Calculated properties

r2SCAN+rVV10 run on strontium-doped HfO2 in the polar Pca2_1 phase, Sr on 3.12% of cation sites with compensating V_O on 1.56% of O sites, (111) film at -1% biaxial strain, one quasi-random Hf31SrO63 cell, uniform polarization reversal through the tetragonal structure (remark: the tetragonal structure is distorted) finished: mean anion shift relative to the cation sublattice = 0.549 Å, effective anion charge averaged over the switching path = -1.95 e
DD-r2SCAN run on sinoite (disilicon dinitride oxide), (Vac_N–O_N) defect complex, in its lowest form at each charge (remark: not checked against measurements) finished: ε(0/-) − E_v = 6.22 eV, pressure derivative of the (0/-1) level position above the valence-band maximum = 39 meV/GPa, rate of change with pressure of E_C − E_T for the (0/-1) level = 24 meV/GPa
r2SCAN+rVV10 run on bare TiN(100), reaction Hf(NMe2)4 → C8H23HfN4* + H* (by C-H scission, on the surface's metal atoms; Hf(NMe2)4 = tetrakis(dimethylamido)hafnium) at a full inhibitor layer of bis(dimethylamino)dimethylsilane (bound by SiMe2(NMe2)2 → SiC4H12N* + C2H6N*; 1.1 per nm²), less one molecule per cell,, 1.78 nm² cell finished: Bader atomic charge of the Ti atom taking part in the reaction, at the transition state = 1.78 e, Bader atomic charge of the C atom taking part in the reaction, at the transition state = -0.02 e, Bader atomic charge of the H atom taking part in the reaction, at the transition state = -0.21 e
transition-state theory on rev-vdW-DF2//r2SCAN+rVV10 run on amorphous Si3N4 with 4.3 NH2 and 4.3 NH per nm², reaction N-H* + ZrCl4 → N-ZrCl3* + HCl, 1.16 nm² cell, gas at 10 Pa (remark: not checked against measurements; its edge-sharing tetrahedra may be unusually reactive; one patch of a glass that a learned potential made; the slab has a lower form; with estimated vibrations) finished: Arrhenius activation energy for desorption of the gaseous product at 250 °C = 0.36 eV, base-10 logarithm of the product desorption rate constant in s⁻¹ at 250 °C = 11.9
optB88-vdW//rev-vdW-DF2 run on bond cleavage in adsorbed SiCl3N(C(CH3)(NCH(CH3)2))(CH(CH3)2) yielding the adsorbates SiCl2N(C(CH3)(NCH(CH3)2))(CH(CH3)2) and Cl on CoSi(100) with mixed Co/Si termination (remark: the same calculation in rev-vdW-DF2 missed its lab check) finished: energy of the activated complex relative to the reactant in the gas phase = -0.55 eV
RPBE//r2SCAN+rVV10 run on clean InP(110) surface after uptake of 16.3 H atoms/nm², removal of one surface atom as InH3(g), 1.47 nm² cell (remark: not checked against measurements; a rebuilt layer, which a real surface needn't reach; an upper bound) finished: E_removal (easiest site found, any ligands from the surface) = 2.39 eV
DFT (r2SCAN) run on InAl7N8 (space group Cm), Co on In's site, an ordered alloy finished: Bader charge on Co for defect charge state q = +2 = 1.31 e, Bader charge on Co for defect charge state q = 0 = 1.33 e, Bader charge on Co for defect charge state q = -1 = 1.07 e
ωB97M-V//ωB97X-D3(BJ) run on gas-phase dissociative electron attachment e⁻ + SiH3(tBu) → SiH2(tBu) + H⁻ (remark: not checked against measurements) finished: 0 K thermochemical threshold energy = 3.20 eV
LAK on r2SCAN geometries run on InGaZnO4 in the amorphous phase, O atom (of a hydroxyl; neighbours Ga at 1.96 Å (which has 4 O), Zn at 2.16 Å (4 O), Ga at 2.17 Å (5 O); H at 0.984 Å; 0.98 Å from the defect) at interstitial H (charge -1; as a hydroxyl; nearest metals Zn at 2.3 Å, Ga at 2.3 Å, Ga at 2.5 Å, Ga at 2.6 Å and Zn at 2.9 Å) (remark: such values missed their lab check; a learned potential made the glass; it may ionize in a larger cell; metals trap two of the electrons, and in HSE06 such forms are almost never as stable as charge +1; the sign means little, as η is near 1) finished: ¹⁷O quadrupole coupling C_Q (eQV_zz/h) = -4.60 MHz, quadrupolar asymmetry = 0.78
hybrid DFT (HSE06) run on sphalerite zinc telluride, O_Te center finished: closest oxygen–zinc distance, charge state -2 = 1.91 Å, displacement of O from the lattice site in charge state -2 = 0.96 Å
transition-state theory on r2SCAN+rVV10 run on methylated amorphous SiO2 with 2.8 Si-CH3/nm² and 1.4 OH/nm² (model of SiOCH), reaction Ru(acac)2(CO)2 → Ru(acac)2(CO)* + CO (Ru(acac)2(CO)2 = bis(acetylacetonato)dicarbonylruthenium), 1.45 nm² cell, gas at 10 Pa (remark: this method missed its lab check on sticking probabilities; one patch of a glass that a learned potential made; the slab may have a lower form; with estimated vibrations) finished: log10 of the net rate per site in s⁻¹ at 150 °C, ignoring competing reactions = -13.3, log10 of the net rate per site in s⁻¹ at 250 °C, ignoring competing reactions = -11.4, log10 of the net rate per site in s⁻¹ at 350 °C, ignoring competing reactions = -10.0, log10 of the net rate per site in s⁻¹ at 450 °C, ignoring competing reactions = -9.0
r2SCAN ΔSCF on r2SCAN+rVV10 geometries run on gaseous fluorodimethylaluminium (AlMe2F), F atom (bonded to Al), isolated molecule (remark: its lab check passed, but lacked some of these elements) finished: F 1s core ionization energy (vacuum-level reference, calibrated using one measured peak) = 691.35 eV, F 1s binding energy minus that of F bonded to H in gaseous HF = -2.96 eV, initial-state contribution to the F 1s core-level shift relative to F bonded to H in gas-phase HF = -1.40 eV, final-state term of ΔBE(F 1s) vs. gas-phase HF (reference F bonded to H) = -1.56 eV
transition-state theory on optB88-vdW//r2SCAN+rVV10 run on amorphous Al2O3 with 7.2 OH/nm², reaction O-H* + Si2H6 → O-SiH2(SiH3)* + H2, 1.11 nm² cell, gas at 10 Pa (remark: r2SCAN+rVV10 missed its lab check on sticking probabilities; includes a surface proton's move; one patch of a glass that a learned potential made; the slab has a lower form; with estimated vibrations) finished: log10 of the net rate per site in s⁻¹ at 150 °C, ignoring competing reactions = -4.3, log10 of the net rate per site in s⁻¹ at 250 °C, ignoring competing reactions = -3.6, log10 of the net rate per site in s⁻¹ at 350 °C, ignoring competing reactions = -3.1, log10 of the net rate per site in s⁻¹ at 450 °C, ignoring competing reactions = -2.8
rev-vdW-DF2//PBE0-D3(BJ) run on the gas-phase reaction CH3C(CH2)OH → CH3CCH + H2O (remark: not checked against measurements) finished: Δ_rH(298 K) = 131.1 kJ mol⁻¹
ωB97X-D3(BJ) run on formation of OsH(O)3(SiH3O) from OsO4 and SiH4 via gas-phase addition (remark: a species has a lower, rearranged form) finished: distance in the product between the formerly bonded Si and H atoms = 2.77 Å, MBO(Si···H) for the cleaved bond in the product = 0.00, newly formed Os–H bond distance in the product = 1.63 Å, Mayer bond order of the product's new osmium–hydrogen bond = 0.87, newly formed Si–O bond distance in the product = 1.65 Å, Mayer bond order of the product's new silicon–oxygen bond = 1.07
DFT (r2SCAN) run on non-crystalline In–Ga–Zn oxide with [In]:[Ga]:[Zn] = 1:4:1, Ga atom (bonded to 5 O; 2.60 Å from the defect) at interstitial H (charge +1; as a hydroxyl; nearest metals Ga at 2.4 Å, Ga at 2.5 Å, Ga at 2.6 Å, Ga at 2.6 Å and In at 2.7 Å) (remark: such values missed their lab check; a learned potential made the glass) finished: ⁷¹Ga NMR quadrupolar coupling parameter C_Q = 7.5 MHz, quadrupolar asymmetry = 0.41
r2SCAN+rVV10 run on Ruddlesden-Popper Sr5Ti4O13, (001) film at -3% biaxial strain, space group Ccce (remark: not checked against measurements) finished: E(strained) − E(stress-free) = 508.0 meV per formula unit, mean biaxial stress (negative if compressive) = -9.9 GPa
r2SCAN+rVV10 run on Pca2_1 HfO2(111) ferroelectric capacitor with Ir(111) electrodes under short-circuit boundary conditions, 6 cation planes thick, fcc Ir strained to fit the film, abrupt single-domain model, polarization counted from cubic fluorite, planes counted from the interface that the polarization points away from (remark: not checked against measurements) finished: g(E_F) for cation layer 1 = 0.060 per eV per cation, g(E_F) for cation layer 2 = 0.0033 per eV per cation, g(E_F) for cation layer 3 = 0.00019 per eV per cation, g(E_F) for cation layer 4 = 0.00021 per eV per cation, g(E_F) for cation layer 5 = 0.0040 per eV per cation, g(E_F) for cation layer 6 = 0.078 per eV per cation
CCSD(T)//ωB97X-D3(BJ) run on removal of one bromine atom from an isolated AlCl2Br molecule to leave AlCl2 (remark: not checked against measurements) finished: bond cleavage energy at 0 K = 4.25 eV
transition-state theory on r2SCAN+rVV10 run on pristine W(110), reaction [C2H5O]* + HfCp2Me2 → Me* + [C2H5O]Hf(C5H5)2Me (HfCp2Me2 = bis(cyclopentadienyl)dimethylhafnium) at a full inhibitor layer of ethanol (bound by EtOH → C2H5O* + ½ H2; 6.7 per nm²), 1.48 nm² cell, gas at 10 Pa (remark: not checked against measurements; a higher saddle may lie on the way; an inhibitor lifts off the surface, over an unknown barrier; from a constrained structure, not a true saddle; includes a rearrangement of the surface; the top may be a constrained point on the way into the layer; with estimated vibrations) finished: Arrhenius activation energy referenced to the adsorbed state at 250 °C = 2.53 eV, log₁₀ of the Arrhenius prefactor for the surface reaction starting from the adsorbed state, in s⁻¹, at 250 °C = 10.0, log10 of the forward rate constant from the adsorbed state (s⁻¹) at 250 °C = -14.3, base-10 logarithm of the reverse rate coefficient in s⁻¹ at 250 °C = -8.6, log10 γ (γ = reaction probability per collision) at 250 °C = -27.3
rev-vdW-DF2 run on a stack of MoS2, MoS2 and WS2 (bottom to top) in AbA BcB CaC stacking, sites lettered from the bottom, anions in capitals, strained to a common lattice (remark: not checked against measurements) finished: a-axis lattice constant = 3.166 Å, E_b per interface = 22.57 meV/Å², potential step (top vacuum minus bottom vacuum) = -88.8 mV, out-of-plane 2D polarization (positive upward) = -0.786 pC/m
HSE06 ΔSCF on r2SCAN geometries run on monoclinic ZrO2 (space group P21/c), Mg on Zr's site next to interstitial H, charge -1, atom: O with 3 Zr at 2.10 to 2.24 Å and 1 Mg at 2.14 Å, 2.1 Å from the defect (remark: such values missed their lab check) finished: O 1s binding energy shift with respect to the corresponding site in the pristine bulk = -0.61 eV, O 1s core-level binding energy shift relative to the average over O sites in the perfect crystal = -0.36 eV
ωB97M-V//ωB97X-D3(BJ) run on gas-phase dissociative electron attachment e⁻ + SiMeF2 → SiF2 + CH3⁻ (remark: not checked against measurements) finished: 0 K thermochemical threshold energy = 1.58 eV
ωB97M-V//ωB97X-D3(BJ) run on NH2⁻ + SnH(NH2)2 fragmentation channel of gas-phase SnH(NH2)3⁻ (remark: not checked against measurements; the ion is at best metastable) finished: reaction energy for dissociation at 0 K = 2.38 eV
B2GP-PLYP-D3(BJ)//ωB97X-D3(BJ) run on gas-phase dissociative ionization e⁻ + Zr(CH2Ph)Cl3 → Zr(CH2Ph)Cl2 + Cl⁺ + 2 e⁻ (remark: not checked against measurements) finished: 0 K thermochemical threshold energy = 17.73 eV
dielectric-dependent range-separated hybrid r2SCAN run on free-standing 1T-PtSe2 ML with O2 in place of one Se atom finished: favoured charge state q for E_F in the middle of the gap = 0.00 e, highest stable charge state = 0.00 e, lowest stable charge state = -1 e
DFT (r2SCAN) run on W substituting for Al at the Σ3 (112)[1-10] symmetric tilt grain boundary in RuAl with the CsCl structure, one solute atom per 0.87 nm² (remark: not checked against measurements; the host has moments that may be an artifact) finished: effect of solute on work of separation, per solute atom, Rice-Wang (positive = cohesion-enhancing, negative = embrittling), ground-state solute site on either fracture surface = 0.30 eV, change in work of separation per unit area (solute at its most stable site on either fracture surface) = 0.06 J/m^2, solute segregation energy to the free surface of RuAl, substitutional bulk reference, most favourable site on either fracture surface (negative favours segregation) = 0.04 eV
ωB97M-V//ωB97X-D3(BJ) run on gaseous CoH(CO)4, name: tetracarbonylhydridocobalt finished: √⟨r²⟩ for the orbital holding the added electron in the rearranged anion = 2.1 Å
RPBE-D3//r2SCAN+rVV10 run on TiCl4 adsorbate on Ge(111) with a complete Ge–H termination layer, coverage 0.80 per nm², intact (remark: not checked against measurements; the gap nearly closes, so it's sensitive to the cell and method) finished: adsorption energy, negative when adsorption is favourable = -0.38 eV
DFT (r2SCAN) run on hcp Ru(0001) / 4 atomic planes of CsCl-type RuAl(110) / hcp Ru(0001) junction, listed from the bottom up, matched at 15:8:15 surface cells, strained by up to 2.6%, close-packed rows parallel (remark: an idealized interface) finished: interlayer spacing between the RuAl and the upper Ru = 2.23 Å, shortest Al-Ru distance across the top RuAl/Ru interface = 2.61 Å, shortest Ru-Ru distance (between the RuAl and the upper Ru) = 2.55 Å
r2SCAN+rVV10//rev-vdW-DF2 run on reaction Si2H6* + Br* → SiH3SiH2* + HBr* on Si-terminated ZrSi2(021) (axes c < a < b) (remark: the same calculation in rev-vdW-DF2 missed its lab check; a pose with a barely broken bond is lower; probably too high; only an estimate, as no saddle converged) finished: activation energy E_a (reference: reactants adsorbed separately) = 1.03 eV
r2SCAN+rVV10 run on AlN glass, reaction Al-N + H2O → Al-OH + H-N of one molecule with one Al-N bond, at one 1.86 Å bond picked for a low product, with the attacked Al bonded to 4 N, and the leaving N to 4 Al at angles of 94°, 101° and 139° to the bond (remark: this method missed its lab check on reaction energies; a learned potential made the glass; other bonds change too; the search is unsure in glasses with a metal; the molecule falls apart with no barrier; the attacked bond doesn't fully break) finished: Δ_rG at 25 °C and gas partial pressures of 1 bar each = -1.69 eV, Δ_rG at 400 °C and gas partial pressures of 1 bar each = -1.00 eV, Δ_rG at 900 °C and gas partial pressures of 1 bar each = -0.10 eV